Computed values

[transition-state theory on ωB97M-V//r2SCAN+rVV10] amorphous SiO2 with 4.1×10¹⁴ OH/cm², reaction O-H* + Ru(tmm)(CO)3 → O-Ru(CO)3(tmm·H)* (Ru(tmm)(CO)3 = tricarbonyl(trimethylenemethane)ruthenium) at a full inhibitor layer of (3-aminopropyl)triethoxysilane (bound by APTES + H* → SiC7H18NO2* + C2H6O; 1.4 per nm²), 1.45 nm² slab cell, gas phase at 10 Pa (remark: not checked against measurements; an unconfirmed saddle; one patch of a glass that a learned potential made; the slab has a lower form; with estimated vibrations): log10(k/s⁻¹) from the adsorbed state at 250 °C = -5.6